## LiBaAsF6 in P312, trigonal
DFT (r2SCAN) results
size of the Ba NMR quadrupolar coupling CQ: 38.9 MHz
maximum barium nuclear quadrupole resonance (NQR) frequency: 19.4 MHz
principal EFG component Vzz at the As site: 0.23 ×10²¹ V/m²
η of the EFG at As: 0.00
size of the As NMR quadrupolar coupling CQ: 1.76 MHz
maximum arsenic nuclear quadrupole resonance (NQR) frequency: 0.881 MHz

## C10H21ClN2O in P21, monoclinic
r²SCAN+rVV10 results
volume: 8 A^3/atom

## CeB2O4Cl in P-1, triclinic
r²SCAN+U results
average partial charge on cerium by Bader partitioning: 2.26 e
average partial charge on boron by Bader partitioning: 2.43 e
average partial charge on oxygen by Bader partitioning: -1.59 e
average partial charge on chlorine by Bader partitioning: -0.75 e

## MgPdZn11 in C2/m, monoclinic
DFT (r2SCAN) results
principal EFG component Vzz at the Mg site: -0.43 ×10²¹ V/m²
η of the EFG at Mg: 0.65
size of the Mg NMR quadrupolar coupling CQ: 2.09 MHz
maximum magnesium nuclear quadrupole resonance (NQR) frequency: 0.585 MHz
principal EFG component Vzz at the Pd site: 3.12 ×10²¹ V/m²
η of the EFG at Pd: 0.35